Simulation summary

Q: What does r²SCAN give for Mg2Si2As3P (C2)?
A: The volume per atom is 23 Å3/atom.